First-principles data

O-site N with added H close to the a-Al2O3/a-InGaZnO4 interface, distance from interface 1 into the amorphous InGaZnO4: 0.2 Å
functional: hybrid DFT (HSE06)
remark: one site in one model; includes a wider rearrangement of the stack; its depth differs with its charge; the passivant doesn't stay bonded at the defect; an unsure charge correction; not checked against measurements
E_B, positive when bound, relative to interstitial H 4.7 Å deep in amorphous InGaZnO4, E_F = E_VBM of amorphous InGaZnO4: -0.58 eV
hydrogen binding energy with respect to interstitial H 4.7 Å into amorphous InGaZnO4 (positive = bound), Fermi level in the middle of the amorphous InGaZnO4 band gap: -0.58 eV